{"formula": "clean (111) surface of copper", "case": "bis(ethylcyclopentadienyl)ruthenium adsorbed on a full inhibitor layer of butyl(dimethylamino)dimethylsilane (bound by SiMe2(nBu)(NMe2) → SiC8H20N* + ½ H2; 1.3 per nm²), less one molecule per cell,, slab cell with a surface area of 1.48 nm²", "xc": "transition-state theory on optB88-vdW//r²SCAN+rVV10", "remark": "not checked against measurements; with estimated vibrations", "Arrhenius activation energy for molecular desorption (250 °C) [eV]": 1.12, "150 °C rate constant for desorption as the intact molecule, as log10(k/s⁻¹)": 4.9, "250 °C rate constant for desorption as the intact molecule, as log10(k/s⁻¹)": 7.5, "350 °C rate constant for desorption as the intact molecule, as log10(k/s⁻¹)": 9.2}
{"formula": "amorphous HfO2 with 6.7 OH per nm²", "case": "octylphosphonic acid adsorbed, 2.39 nm² cell", "xc": "transition-state theory on r²SCAN+rVV10", "remark": "not checked against measurements; one patch of a glass that a learned potential made", "Arrhenius activation energy for molecular desorption (250 °C) [eV]": 2.36, "log10 of the pre-exponential for desorption of the adsorbed molecule without reaction, in s⁻¹, at 250 °C": 22.2, "150 °C rate constant for desorption as the intact molecule, as log10(k/s⁻¹)": -5.9, "250 °C rate constant for desorption as the intact molecule, as log10(k/s⁻¹)": -0.5, "350 °C rate constant for desorption as the intact molecule, as log10(k/s⁻¹)": 3.1, "450 °C rate constant for desorption as the intact molecule, as log10(k/s⁻¹)": 5.7}
{"formula": "amorphous MoO₃ surface bearing 4.1 OH groups per square nanometer, a model of the native oxide on Mo metal", "case": "MoCl5 adsorbed on a full inhibitor layer of acetic acid (bound by AcOH + OH* → C2H3O2* + H2O; 4.1 per nm²), less one molecule per cell,, slab cell with a surface area of 1.46 nm²", "xc": "transition-state theory on optB88-vdW//r²SCAN+rVV10", "remark": "not checked against measurements; a structure isn't fully relaxed; one patch of a glass that a learned potential made; the reference layer relaxed to a lower form; with estimated vibrations", "Arrhenius activation energy for molecular desorption (400 °C) [eV]": 0.95, "250 °C rate constant for desorption as the intact molecule, as log10(k/s⁻¹)": 8.2, "400 °C rate constant for desorption as the intact molecule, as log10(k/s⁻¹)": 10.3, "550 °C rate constant for desorption as the intact molecule, as log10(k/s⁻¹)": 11.5}
{"formula": "bare a-Al₂O₃", "case": "bis(ethylbenzene)molybdenum adsorbed, slab cell with a surface area of 1.11 nm²", "xc": "transition-state theory on r²SCAN+rVV10", "remark": "crowded by its periodic images; includes a rearrangement of the surface; one patch of a glass that a learned potential made", "Arrhenius activation energy for molecular desorption (250 °C) [eV]": 1.58, "log10 of the pre-exponential for desorption of the adsorbed molecule without reaction, in s⁻¹, at 250 °C": 19.1, "150 °C rate constant for desorption as the intact molecule, as log10(k/s⁻¹)": 0.3, "250 °C rate constant for desorption as the intact molecule, as log10(k/s⁻¹)": 3.9, "350 °C rate constant for desorption as the intact molecule, as log10(k/s⁻¹)": 6.3, "450 °C rate constant for desorption as the intact molecule, as log10(k/s⁻¹)": 8.1}
{"formula": "clean TiN(100) surface", "case": "MoCl5 adsorbed on a full inhibitor layer of phenol (bound by phenol → C6H5O* + ½ H2; 5.6 per nm²), less one molecule per cell,, slab cell with a surface area of 1.78 nm²", "xc": "transition-state theory on r²SCAN+rVV10", "remark": "not checked against measurements; each molecule is taken to wait as the bound ion; its electronic state is in doubt; the adsorbed precursor has a lower state, perhaps behind a barrier; the adsorbed precursor is ionized, so this holds only at about one per cell; with estimated vibrations", "Arrhenius activation energy for molecular desorption (400 °C) [eV]": 1.66, "log10 of the pre-exponential for desorption of the adsorbed molecule without reaction, in s⁻¹, at 400 °C": 16.8, "250 °C rate constant for desorption as the intact molecule, as log10(k/s⁻¹)": 0.8, "400 °C rate constant for desorption as the intact molecule, as log10(k/s⁻¹)": 4.4, "550 °C rate constant for desorption as the intact molecule, as log10(k/s⁻¹)": 6.7}
{"formula": "methylated amorphous SiO₂ with 2.8 × 10¹⁴ Si-CH₃/cm² and 1.4 × 10¹⁴ OH/cm² (SiOCH model)", "case": "bis(acetylacetonato)dicarbonylruthenium adsorbed on a full inhibitor layer of acetic acid (bound by AcOH + OH* → C2H3O2* + H2O; 0.7 per nm²), slab cell with a surface area of 1.45 nm²", "xc": "transition-state theory on HSE06-D3(BJ)//r²SCAN+rVV10", "remark": "not checked against measurements; crowded by its periodic images; one patch of a glass that a learned potential made; the slab may have a lower form; with estimated vibrations", "Arrhenius activation energy for molecular desorption (250 °C) [eV]": 0.96, "150 °C rate constant for desorption as the intact molecule, as log10(k/s⁻¹)": 7.3, "250 °C rate constant for desorption as the intact molecule, as log10(k/s⁻¹)": 9.5, "350 °C rate constant for desorption as the intact molecule, as log10(k/s⁻¹)": 10.9}
{"formula": "wurtzite CoO(0001) with 5.7 bridging OH per nm² (a model of cobalt's native oxide)", "case": "trimethoxy(propyl)silane adsorbed, 1.40 nm² cell", "xc": "transition-state theory on rev-vdW-DF2//r²SCAN+rVV10", "remark": "not checked against measurements; includes a rearrangement of the surface; this method nearly closes the oxide's gap", "Arrhenius activation energy for molecular desorption (250 °C) [eV]": 1.09, "150 °C rate constant for desorption as the intact molecule, as log10(k/s⁻¹)": 9.5, "250 °C rate constant for desorption as the intact molecule, as log10(k/s⁻¹)": 12.0}
{"formula": "clean (110) surface of tungsten", "case": "HfCl4 adsorbed on a full inhibitor layer of benzenethiol (bound by PhSH → C6H5S* + ½ H2; 2.0 per nm²), less one molecule per cell,, slab cell with a surface area of 1.48 nm²", "xc": "transition-state theory on optB88-vdW//r²SCAN+rVV10", "remark": "not checked against measurements; with estimated vibrations", "Arrhenius activation energy for molecular desorption (250 °C) [eV]": 2.78, "150 °C rate constant for desorption as the intact molecule, as log10(k/s⁻¹)": -14.8, "250 °C rate constant for desorption as the intact molecule, as log10(k/s⁻¹)": -8.4, "350 °C rate constant for desorption as the intact molecule, as log10(k/s⁻¹)": -4.1}